- La2YCd (P4/mmm): r2SCAN+SOC (remark: doubtful) density of states within about 0.2 eV of the Fermi energy 1.322 states/eV per atom